DFT results

| Formula | Space group | Method | Heat of formation [eV per atom] |
|---|---|---|---|
| Cl6KNpTl | P-31c, trigonal | r²SCAN+U | -2.0 |
| C7H4Ag2O6S | P-1, triclinic | r²SCAN+rVV10 | -0.5 |
| B8Ge2H2K4O19 | C2/c, monoclinic | r2SCAN | -2.3 |
| Cs2NpPd2Se4 | C2/m, monoclinic | r²SCAN+rVV10 | -1.2 |